Simulation summary

zirconium(IV) selenide (R$\bar{3}$m, #166) (in the SnSe$_{2}$ lattice) was studied in DFT (LDA), where its compression modulus equals 35 GPa.
Within DFT-PBEsol, LiGa$_{2}$PSe$_{2}$ (I$\bar{4}$m2, #119) is found to have a compression modulus of 50 GPa.
Nb$_{4}$ZnC$_{2}$As (P$\bar{6}$m2, #187) was studied in MACE-MPA-0 (machine-learned potential), where its compression modulus equals 173 GPa.
Fe$_{2}$Co$_{2}$In (R$\bar{3}$m, #166) was studied in DFT-PBEsol, where its compression modulus equals 176 GPa.
Au$_{5}$Ni$_{4}$ (C2/m, #12) was studied in PET-OMat-S (machine-learned potential), where its compression modulus equals 159 GPa.
Within GFN1-xTB (tight binding), AlB$_{4}$N$_{5}$ (I$\bar{4}$, #82) is found to have a compression modulus of 298 GPa.
Within MACE-MPA-0 (machine-learned potential), SrIr$_{2}$O$_{6}$ (P$\bar{3}$1m, #162) is found to have a compression modulus of 83 GPa.
Within MACE-MPA-0 (machine-learned potential), VNb$_{3}$C$_{2}$N$_{2}$ (P3m1, #156) is found to have a compression modulus of 310 GPa.
HfPtGe (Pnma, #62) was studied in PET-MAD-S 1.6 (machine-learned potential), where its compression modulus equals 166 GPa.
CdZn$_{3}$S$_{3}$Te (R3m, #160) was studied in DFT-PBEsol, where its compression modulus equals 65 GPa.
FeCo$_{3}$Ni$_{3}$ (R3m, #160) was studied in EAM (force field), where its compression modulus equals 169 GPa.
Within DFT (LDA), Sr$_{2}$Se$_{3}$ (P$\bar{1}$, #2) is found to have a compression modulus of 46 GPa.
Within PET-MAD-S 1.6 (machine-learned potential), Mg$_{2}$ZnHgTe$_{4}$ (Amm2, #38) is found to have a compression modulus of 39 GPa.
Within SevenNet-l3i5 (machine-learned potential), Zr$_{3}$TiIn$_{2}$C$_{2}$ (P3m1, #156) is found to have a compression modulus of 109 GPa.
Within DFT-PBEsol, Au3Pd (I4/mmm) is found to have a compression modulus of 182 GPa.
HfTiN2O (I4mm) was studied in DFT-PBEsol, where its compression modulus equals 167 GPa.